Calculated properties

Task: estimate the EAM (force field) result for AlW7 in P4/mmm (remark: without LO-TO splitting).
Answer: highest optical phonon frequency at Γ 307 1/cm

Q: What does vdW-DF-cx give for Au5SrZn in I-4m2 (remark: doubtful: it includes the strain energy of another functional's geometry)?
A: The formation energy per atom is -0.4 eV per atom.

Task: estimate the MS0 result for CaK2Se2 in P-3m1.
Answer: electron effective mass m* 0.30 m_e

Task: estimate the HSE06 result for Nb11W in Immm.
Answer: mean density of states in a window of roughly ±0.4 eV centred on EF 1.102 states/eV per atom